Calculated properties

Formula & Case & Theory & Remark & Result \\
\hline
gas-phase reaction Se(OtBu)2 → Se(OtBu) + OtBu & - & a collision-limit estimate on ωB97M(2)//PBE0-D3(BJ) & not checked against measurements & log10 of an upper bound on the high-pressure rate constant in s⁻¹ (200 °C) -7.7; log10 of an upper bound on the high-pressure rate constant in s⁻¹ (300 °C) -2.7; log10 of an upper bound on the high-pressure rate constant in s⁻¹ (400 °C) 0.7 \\
gas-phase reaction Ga(Me-amd) → Ga + Me-amd & Me-amd: N,N'-dimethylacetamidinato & a collision-limit estimate on ωB97M-V//PBE0-D3(BJ) & not checked against measurements & log10 of an upper bound on the high-pressure rate constant in s⁻¹ (200 °C) -22.3; log10 of an upper bound on the high-pressure rate constant in s⁻¹ (300 °C) -15.6; log10 of an upper bound on the high-pressure rate constant in s⁻¹ (400 °C) -10.8 \\
gas-phase reaction SeMe(OSiMe3) → SeMe + OSiMe3 & - & a collision-limit estimate on CCSD(T)//PBE0-D3(BJ) & not checked against measurements & log10 of an upper bound on the high-pressure rate constant in s⁻¹ (200 °C) -12.0; log10 of an upper bound on the high-pressure rate constant in s⁻¹ (300 °C) -6.6; log10 of an upper bound on the high-pressure rate constant in s⁻¹ (400 °C) -2.9 \\
gas-phase reaction SiHMe(OEt)2 → SiMe(OEt)2 + H & - & a collision-limit estimate on r2SCAN-D4//PBE0-D3(BJ) & not checked against measurements & log10 of an upper bound on the high-pressure rate constant in s⁻¹ (200 °C) -24.9; log10 of an upper bound on the high-pressure rate constant in s⁻¹ (300 °C) -17.6; log10 of an upper bound on the high-pressure rate constant in s⁻¹ (400 °C) -12.5 \\
gas-phase reaction PF4 → PF3 + F & - & a collision-limit estimate on r2SCAN-D4//PBE0-D3(BJ) & not checked against measurements & log10 of an upper bound on the high-pressure rate constant in s⁻¹ (200 °C) -12.5; log10 of an upper bound on the high-pressure rate constant in s⁻¹ (300 °C) -7.4; log10 of an upper bound on the high-pressure rate constant in s⁻¹ (400 °C) -3.9 \\
gas-phase reaction AlMeCl2(C2H4) → AlMeCl2 + C2H4 & - & a collision-limit estimate on ωB97M(2)//PBE0-D3(BJ) & not checked against measurements; at the collision or kT/h limit & log10 of an upper bound on the high-pressure rate constant in s⁻¹ (300 °C) 13.1 \\
gas-phase reaction Hf(SiMe3)(OMe)3 → Hf(OMe)3 + SiMe3 & - & a collision-limit estimate on ωB97M-V//PBE0-D3(BJ) & not checked against measurements & log10 of an upper bound on the high-pressure rate constant in s⁻¹ (200 °C) -9.4; log10 of an upper bound on the high-pressure rate constant in s⁻¹ (300 °C) -4.1; log10 of an upper bound on the high-pressure rate constant in s⁻¹ (400 °C) -0.5 \\
gas-phase reaction Ti(NEt2)(OMe)3 → Ti(OMe)3 + NEt2 & - & a collision-limit estimate on r2SCAN-D4//PBE0-D3(BJ) & not checked against measurements & log10 of an upper bound on the high-pressure rate constant in s⁻¹ (200 °C) -10.6; log10 of an upper bound on the high-pressure rate constant in s⁻¹ (300 °C) -5.0; log10 of an upper bound on the high-pressure rate constant in s⁻¹ (400 °C) -1.1 \\
gas-phase reaction MoF5(NMe2) → MoF5 + NMe2 & - & a collision-limit estimate on CCSD(T)//PBE0-D3(BJ) & not checked against measurements & log10 of an upper bound on the high-pressure rate constant in s⁻¹ (200 °C) -4.3; log10 of an upper bound on the high-pressure rate constant in s⁻¹ (300 °C) -0.1; log10 of an upper bound on the high-pressure rate constant in s⁻¹ (400 °C) 2.9 \\
gas-phase reaction Ti(C5Me5)Et3 → Ti(C5Me5)Et2 + Et & - & a collision-limit estimate on r2SCAN-D4//PBE0-D3(BJ) & not checked against measurements & log10 of an upper bound on the high-pressure rate constant in s⁻¹ (200 °C) -2.1; log10 of an upper bound on the high-pressure rate constant in s⁻¹ (300 °C) 1.7; log10 of an upper bound on the high-pressure rate constant in s⁻¹ (400 °C) 4.3 \\
the gas-phase reaction VOI3 → VOI2 + I & - & a collision-limit estimate on ωB97M(2)//PBE0-D3(BJ) & not checked against measurements & log10 of an upper bound on the high-pressure rate constant in s⁻¹ (200 °C) -9.5; log10 of an upper bound on the high-pressure rate constant in s⁻¹ (300 °C) -4.8; log10 of an upper bound on the high-pressure rate constant in s⁻¹ (400 °C) -1.6 \\
gas-phase reaction Sr(guan)2 → Sr(guan) + guan & guan: N,N'-diisopropyl-2-dimethylamidoguanidinato & a collision-limit estimate on ωB97M(2)//PBE0-D3(BJ) & not checked against measurements & log10 of an upper bound on the high-pressure rate constant in s⁻¹ (200 °C) -21.8; log10 of an upper bound on the high-pressure rate constant in s⁻¹ (300 °C) -14.2; log10 of an upper bound on the high-pressure rate constant in s⁻¹ (400 °C) -8.9 \\
gas-phase reaction Zr(OMe)4(NHMe2) → Zr(OMe)4 + HNMe2 & - & a collision-limit estimate on ωB97M-V//PBE0-D3(BJ) & not checked against measurements & log10 of an upper bound on the high-pressure rate constant in s⁻¹ (200 °C) 9.8; log10 of an upper bound on the high-pressure rate constant in s⁻¹ (300 °C) 11.1; log10 of an upper bound on the high-pressure rate constant in s⁻¹ (400 °C) 12.0 \\
the gas-phase reaction BiHMe2 → BiMe2 + H & - & a collision-limit estimate on ωB97M(2)//PBE0-D3(BJ) & not checked against measurements & log10 of an upper bound on the high-pressure rate constant in s⁻¹ (200 °C) -10.9; log10 of an upper bound on the high-pressure rate constant in s⁻¹ (300 °C) -6.2; log10 of an upper bound on the high-pressure rate constant in s⁻¹ (400 °C) -2.8 \\
gas-phase reaction Rh(EtCp)(chd) → Rh(EtCp) + chd & chd: 1,3-cyclohexadiene & a collision-limit estimate on PBE0-D3(BJ) & not checked against measurements & log10 of an upper bound on the high-pressure rate constant in s⁻¹ (200 °C) -15.3; log10 of an upper bound on the high-pressure rate constant in s⁻¹ (300 °C) -8.9; log10 of an upper bound on the high-pressure rate constant in s⁻¹ (400 °C) -4.4 \\
gas-phase reaction SbMe2(NHtBu) → SbMe2 + NHtBu & - & a collision-limit estimate on ωB97M-V//PBE0-D3(BJ) & not checked against measurements & log10 of an upper bound on the high-pressure rate constant in s⁻¹ (200 °C) -7.9; log10 of an upper bound on the high-pressure rate constant in s⁻¹ (300 °C) -3.1; log10 of an upper bound on the high-pressure rate constant in s⁻¹ (400 °C) 0.2 \\
gas-phase reaction Ti(OH) → Ti + OH & - & a collision-limit estimate on r2SCAN-D4//PBE0-D3(BJ) & not checked against measurements; a ground state's spin is unsure & log10 of an upper bound on the high-pressure rate constant in s⁻¹ (200 °C) -38.5; log10 of an upper bound on the high-pressure rate constant in s⁻¹ (300 °C) -29.0; log10 of an upper bound on the high-pressure rate constant in s⁻¹ (400 °C) -22.4 \\
gas-phase reaction InMe2(OPh) → InMe2 + OPh & - & a collision-limit estimate on CCSD(T)//PBE0-D3(BJ) & not checked against measurements & log10 of an upper bound on the high-pressure rate constant in s⁻¹ (200 °C) -12.7; log10 of an upper bound on the high-pressure rate constant in s⁻¹ (300 °C) -7.0; log10 of an upper bound on the high-pressure rate constant in s⁻¹ (400 °C) -3.1 \\
gas-phase reaction ZnCl(OH) → ZnCl + OH & - & a collision-limit estimate on CCSD(T)//PBE0-D3(BJ) & not checked against measurements & log10 of an upper bound on the high-pressure rate constant in s⁻¹ (200 °C) -28.6; log10 of an upper bound on the high-pressure rate constant in s⁻¹ (300 °C) -20.6; log10 of an upper bound on the high-pressure rate constant in s⁻¹ (400 °C) -15.0 \\
gas-phase reaction [La(OiPr)3]2 → 2 La(OiPr)3 & - & a collision-limit estimate on r2SCAN-D4//PBE0-D3(BJ) & not checked against measurements & log10 of an upper bound on the high-pressure rate constant in s⁻¹ (200 °C) -1.5; log10 of an upper bound on the high-pressure rate constant in s⁻¹ (300 °C) 2.7; log10 of an upper bound on the high-pressure rate constant in s⁻¹ (400 °C) 5.6 \\
the gas-phase reaction In(guan) → In + guan & guan: N,N'-diisopropyl-2-dimethylamidoguanidinato & a collision-limit estimate on PBE0-D3(BJ) & not checked against measurements; spin-orbit coupling is treated only roughly & log10 of an upper bound on the high-pressure rate constant in s⁻¹ (200 °C) -16.9; log10 of an upper bound on the high-pressure rate constant in s⁻¹ (300 °C) -11.0; log10 of an upper bound on the high-pressure rate constant in s⁻¹ (400 °C) -6.8 \\
gas-phase reaction SiH3(CF3) → SiH2(CF3) + H & - & a collision-limit estimate on PBE0-D3(BJ) & not checked against measurements & log10 of an upper bound on the high-pressure rate constant in s⁻¹ (200 °C) -23.5; log10 of an upper bound on the high-pressure rate constant in s⁻¹ (300 °C) -16.4; log10 of an upper bound on the high-pressure rate constant in s⁻¹ (400 °C) -11.4 \\
gas-phase reaction AlCl(OH)2 → AlCl(OH) + OH & - & a collision-limit estimate on r2SCAN-D4//PBE0-D3(BJ) & not checked against measurements & log10 of an upper bound on the high-pressure rate constant in s⁻¹ (200 °C) -38.5; log10 of an upper bound on the high-pressure rate constant in s⁻¹ (300 °C) -28.7; log10 of an upper bound on the high-pressure rate constant in s⁻¹ (400 °C) -21.8 \\
the gas-phase reaction NH2Br → NH2 + Br & - & a collision-limit estimate on CCSD(T)//PBE0-D3(BJ) & not checked against measurements & log10 of an upper bound on the high-pressure rate constant in s⁻¹ (200 °C) -6.8; log10 of an upper bound on the high-pressure rate constant in s⁻¹ (300 °C) -2.8; log10 of an upper bound on the high-pressure rate constant in s⁻¹ (400 °C) 0.0 \\